Computed values

With r2SCAN+rVV10, we obtain for ScCsP2Se6 (P312) an E_compound − E_competing phases of -5 meV/atom. Calculations on Ag3Sn5P6 (I-43m) with DFT (r2SCAN) yield an E_compound − E_competing phases of 19 meV/atom. Calculations on Zn2SiO4 phase II with DFT (r2SCAN) yield an E_compound − E_competing phases of 16 meV/atom. With DFT (r2SCAN), we obtain for Pt2SeI2 (I4_1/amd) (remark: with spin-orbit coupling) an E_compound − E_competing phases of 54 meV/atom.